* Rb2Fe(SO4)2·6H2O (P21/c): r2SCAN+U ⟨μ_spin(Fe)⟩ including induced moments 4 μB